1. substitutional rhodium on an tungsten site in a-W₃₉Si₂₃N₃₈, averaged over sites: DFT-r2SCAN (remark: not checked against measurements; a learned potential made the glass; only 1 site gave a value; sites were chosen for an easy hop of the host's atom) dopant–vacancy pair binding energy, adjacent W vacancy, positive if attractive 0.56 eV, ΔQ relative to W self-diffusion (ΔEm − Eb, vacancy mechanism, Eb > 0 for attraction) -0.11 eV